Al(C2H5)F2 adsorbed on Al-terminated Ni2Al3(10-11) / RPBE//rev-vdW-DF2 (remark: the same calculation in rev-vdW-DF2 missed its lab check on binding energies) / G_ads (harmonic), 10 Pa, 200 °C -0.37 eV / G_ads (harmonic), 10 Pa, 300 °C -0.10 eV / G_ads (harmonic), 10 Pa, 400 °C 0.17 eV
(100)-oriented silicon with 13.5 × 10¹⁴ fluorine atoms/cm² added to its bare p(2×2) asymmetric-dimer surface, one impact of a neutral 25 eV Ne atom, incident along the normal, aimed at a point 0.1 Å from the highest Si atom, on a line that passes 1.30 Å from F 0.8 Å above the top and 1.50 Å from F 0.6 Å above the top, slab at 0 K, depths below the host's highest atom, negative above it / r2SCAN molecular dynamics (remark: one trajectory, not a mean) / distance from the projectile to the nearest atom at 34.4 fs 2.57 Å / distance from the projectile to the nearest atom at 43.4 fs 2.50 Å / distance from the projectile to the nearest atom at 52.3 fs 2.53 Å / distance from the projectile to the nearest atom at 61.2 fs 2.78 Å / distance from the projectile to the nearest atom at 70.1 fs 3.18 Å
bare (110)-oriented tungsten surface, Si atom (bonded to H, and to 3 W of the surface) of intact adsorbed SiH4, coverage 0.88 per nm² / RPBE ΔSCF on r2SCAN+rVV10 geometries (remark: not checked against measurements; partly dissociated, with a bond stretched by over 18%; at best metastable, as a reacted form is lower) / XPS chemical shift of Si 2p3/2 vs. Si bonded to 4 H in SiH₄(g) (adsorbate-free surface work function added) -2.21 eV
SiHCl3 adsorbed on Ge(100)-(2×1), with one OH and one H on each dimer, and every OH on the same side of the row, coverage 0.78 per nm², intact / RPBE-D3//r2SCAN+rVV10 (remark: not checked against measurements; at best metastable, as a reacted form is lower in r2SCAN+rVV10) / binding energy to the surface (negative if bound) -0.29 eV
ZrO₂:Ga (Pca2₁, 6.25% cation-site substitution, 1.56% of O sites vacant for charge balance), (111) film at -1% biaxial strain, one quasi-random Zr30Ga2O63 cell, lowest unconstrained path found for polarization reversal in 32 formula units / r2SCAN+rVV10 (remark: the polar phase is strongly distorted) / V_TS per cation 33.80 Å3 / computed energy band gap (at the transition state) 4.00 eV
H-covered Si(001)-2×1, neutral Ga atom on Si's site, 2.36 nm² cell / HSE06-D3(BJ)//r2SCAN+rVV10 (remark: its k-points omit Γ, so the gap may be too wide) / computed gap of the thin slab with its surface states (with Ga in the top atomic layer, without that site's H) 1.74 eV / highest occupied level of the slab (with Ga in the top atomic layer, without that site's H, relative to vacuum) -5.16 eV / lowest unoccupied level of the slab (with Ga in the top atomic layer, without that site's H, relative to vacuum) -3.43 eV
SiHCl₂/C₆H₆-covered tetragonal MoSi₂(112) (Si-terminated, 1.8 C₆H₆/nm²), 1.65 nm² cell / r2SCAN+rVV10//rev-vdW-DF2 (remark: the same calculation in rev-vdW-DF2 missed its lab check on clean surfaces; an adsorbed state may be short-lived; the clean surface's cell may differ in width) / weakening of adsorption relative to the clean surface (positive if weaker) 0.07 eV
cubic Y₂O₃, germanium–silicon defect pair (GeY–SiY), charge +1, spin 1/2, on the Y site with 6 O at a mean 2.28 Å and the Y site with 6 O at a mean 2.28 Å, about C1 symmetry, nucleus: O with 3 Y at 2.17 to 2.24 Å, 2.59 Å from the atom with the most spin, the lower in isotropic coupling's size of 2 such / hybrid DFT (HSE06) (remark: this charge is never the stable one) / local p-channel spin population (PAW-sphere projection) 0.049 electrons
hexagonal La₂O₃ [P3̄m1, trigonal], hafnium–zirconium defect pair (HfLa–ZrLa), charge +1, spin 1/2, about Cs symmetry, nucleus: Zr with 5 O at 2.05 to 2.16 Å, part of the defect and with the most spin / hybrid DFT (HSE06) (remark: this charge is never the stable one) / Voronoi spin population of the atom 0.184 electrons / PAW-sphere s spin population of the atom 0.012 electrons / local p-channel spin population (PAW-sphere projection) 0.003 electrons / d-orbital spin population in the atom's PAW sphere 0.086 electrons / f-electron spin density integrated over the atomic PAW sphere 0.001 electrons
MoO2(acac)2 adsorbed on Mo(321) precovered with 5.4 CO per nm², 1.67 nm² cell, acac: acetylacetonate / rev-vdW-DF2 / shortest bond from adsorbate Mo to surface Mo 2.66 Å / nearest-neighbour O_ads–Mo_surf distance 1.99 Å / nearest-neighbour C_ads–Mo_surf distance 2.20 Å / nearest-neighbour H_ads–Mo_surf distance 2.03 Å / longest C–C bond in the adsorbed species 1.53 Å / maximum Mo–O bond distance in the adsorbate 2.13 Å
gaseous BCl(OH), name: chloro(hydroxo)boron / binary-encounter-Bethe (BEB) theory on G0W0 levels//ωB97X-D3(BJ) (remark: this method missed its lab check) / total electron ionization (EI) cross-section maximum 7.09 Å²
H loss from adsorbed SiH₃CH₃ to give SiH₂CH₃* and H* on the Ni/Si termination of NiSi(111) after preadsorption of 5.2 CH₃/nm², 1.16 nm² cell / r2SCAN+rVV10//rev-vdW-DF2 (remark: the same calculation in rev-vdW-DF2 missed its lab check on clean surfaces' barriers; DFT didn't follow the whole path) / forward activation barrier from the adsorbed reactant 0.41 eV / reverse activation barrier from the separately adsorbed products 0.70 eV / TS energy shift, covered minus clean surface, gas-referenced 0.44 eV